Formula	Space group	Case	Method	Remark	Result
Nb2WCo9	R3m	neutral Nb vacancy (site 2 of 2), 36-atom cell	PBEsol	-	D(E) averaged from about 0.4 eV below to about 0.4 eV above E_F 1.107 states/eV per atom; degree of spin polarisation around E_F -35.14 %; total magnetization of the cell 17.37 μB; largest on-site spin moment 1.100 μB
La2RuNi3Si4	P-4m2, No. 115	neutral Si monovacancy (site 1 of 3), 30 atoms/cell	r²SCAN+SOC	-	D(E) averaged from about 0.4 eV below to about 0.4 eV above E_F 0.510 states/eV per atom
CoCuAl6	Pmmm, No. 47	neutral Cu on the Co site, 32 atoms/cell	WC	-	D(E) averaged from about 0.4 eV below to about 0.4 eV above E_F 0.435 states/eV per atom
V2Te	P4/nmm, No. 129	Te-site Br, site fraction 1/8	rVV10	-	D(E) averaged from about 0.4 eV below to about 0.4 eV above E_F 0.887 states/eV per atom
D019 MoIr3	-	-	TASK	-	D(E) averaged from about 0.4 eV below to about 0.4 eV above E_F 0.565 states/eV per atom
Hf2MoFe3	R-3m	neutral Mo vacancy, 24-atom cell	HSE06	not the ground state	D(E) averaged from about 0.4 eV below to about 0.4 eV above E_F 0.467 states/eV per atom; degree of spin polarisation around E_F 7.77 %; total magnetization of the cell 23.81 μB; largest on-site spin moment 2.993 μB
NbMoCr2C2	P4mm, No. 99	-	r2SCAN	-	D(E) averaged from about 0.4 eV below to about 0.4 eV above E_F 0.618 states/eV per atom; shear modulus (VRH average) 161.4 GPa; Young's modulus E in the Hill approximation 406.2 GPa; c11 463.2 GPa; c12 202.9 GPa; c13 169.1 GPa
Ti2VCN2	I4mm, No. 107	-	HSE06	-	D(E) averaged from about 0.4 eV below to about 0.4 eV above E_F 0.357 states/eV per atom
SrRhCoO6	P312, No. 149	neutral Rh self-interstitial, 27 atoms/cell	AM05+U	-	D(E) averaged from about 0.4 eV below to about 0.4 eV above E_F 0.626 states/eV per atom; degree of spin polarisation around E_F -5.33 %; total magnetization of the cell 2.118 μB; largest on-site spin moment 0.196 μB
CaF2-type nickel disilicide	-	Si-site Co, site fraction 1/32	AM05	-	D(E) averaged from about 0.4 eV below to about 0.4 eV above E_F 0.296 states/eV per atom
PtPdNi2	R-3m, No. 166	Ni-site Co (next to 9 Ni and 3 Pd), dopant: Co, 6.25%	AM05	-	D(E) averaged from about 0.4 eV below to about 0.4 eV above E_F 1.495 states/eV per atom; degree of spin polarisation around E_F -45.44 %; total magnetization of the cell 14.17 μB; largest on-site spin moment 1.934 μB
NiCu2Sn4	R-3m, No. 166	Cu-site Co, site fraction 1/8	r2SCAN	-	D(E) averaged from about 0.4 eV below to about 0.4 eV above E_F 0.400 states/eV per atom
IrSn4	C2/m	-	PBEsol	-	D(E) averaged from about 0.4 eV below to about 0.4 eV above E_F 0.374 states/eV per atom
Zr5Co2Ga	I4/mcm, No. 140	Ga-site Pb, site fraction 1/4	TM	-	D(E) averaged from about 0.4 eV below to about 0.4 eV above E_F 1.161 states/eV per atom
TaReSi	P31m	neutral Re-on-Si antisite (6-fold site), 27-atom cell	rev-vdW-DF2	-	D(E) averaged from about 0.4 eV below to about 0.4 eV above E_F 0.549 states/eV per atom
TiNi7	Fm-3m, No. 225	Ti-site Mn, site fraction 1/4	r2SCAN	-	D(E) averaged from about 0.4 eV below to about 0.4 eV above E_F 0.970 states/eV per atom; degree of spin polarisation around E_F -62.19 %; total magnetization of the cell 17.54 μB; largest on-site spin moment 3.733 μB
Ge3Si3C4	Imm2, No. 44	Ge-site P (site 1 of 3), site fraction 1/15	GFN1-xTB (tight binding)	-	D(E) averaged from about 0.4 eV below to about 0.4 eV above E_F 0.154 states/eV per atom
YRuSi	P4/nmm, No. 129	neutral Ru self-interstitial, 24 atoms/cell	vdW-DF-cx	-	D(E) averaged from about 0.4 eV below to about 0.4 eV above E_F 0.625 states/eV per atom
Sc6AlSn	P4/mmm	Pb substituting for Sn, 1 in 4	SCAN+rVV10	-	D(E) averaged from about 0.4 eV below to about 0.4 eV above E_F 1.425 states/eV per atom
NbWPtAl5	Pmm2, No. 25	-	MS-B86bl	-	D(E) averaged from about 0.4 eV below to about 0.4 eV above E_F 0.427 states/eV per atom
CrMn2Si	Fm-3m, No. 225	-	LDA	-	D(E) averaged from about 0.4 eV below to about 0.4 eV above E_F 0.947 states/eV per atom
NbV4Pt5	P4/mmm	Fe substituting for Pt (site 3 of 3), 10% Fe	r2SCAN	-	D(E) averaged from about 0.4 eV below to about 0.4 eV above E_F 0.797 states/eV per atom
La2BiO2	I4/mmm, No. 139	-	r²SCAN+D3(BJ)+SOC	-	D(E) averaged from about 0.4 eV below to about 0.4 eV above E_F 0.177 states/eV per atom
Ta6TiC7	R-3m, No. 166	Ta-site Mo (site 3 of 3), dopant: Mo, 5.56%	PBEsol	-	D(E) averaged from about 0.4 eV below to about 0.4 eV above E_F 0.319 states/eV per atom